First-principles data

r²SCAN+rVV10 gives rhombohedral Zr3O (0001) on top of orthorhombic ScAlO3 (110) a closest atomic contact across the interface of 2.03 Å and an interfacial dipole shift of 0.36 eV.
r²SCAN+rVV10 predicts that fcc Ag (110) on top of tetragonal ZnSiAs2 (101) has a closest atomic contact across the interface of 2.54 Å and an interfacial dipole shift of -0.57 eV.
r²SCAN+rVV10 gives fcc Pt (100) on top of triclinic Nb2Se9 (001) a closest atomic contact across the interface of 2.37 Å and an interfacial dipole shift of 0.94 eV.
r²SCAN+rVV10 predicts that bcc Cs (111) on top of hexagonal BN (0001) has a closest atomic contact across the interface of 3.50 Å and an interfacial dipole shift of 0.63 eV.
r²SCAN+rVV10 predicts that MoSi2-type TaNi2 (110) on top of tetragonal BaO2 (001) has a closest atomic contact across the interface of 1.77 Å and an interfacial dipole shift of 0.21 eV.
r²SCAN+rVV10 gives cubic MgAg (100) on top of cubic CaS (100) a closest atomic contact across the interface of 2.64 Å and an interfacial dipole shift of 1.24 eV.
r²SCAN+rVV10 gives cubic La (100) on top of trigonal Pr2O2Se (01-11) a closest atomic contact across the interface of 2.32 Å and an interfacial dipole shift of 0.42 eV.
r²SCAN+rVV10 predicts that A15 Nb3Au (110) on top of orthorhombic Ca2Ga2O5 (010) has a closest atomic contact across the interface of 1.94 Å and an interfacial dipole shift of -0.28 eV.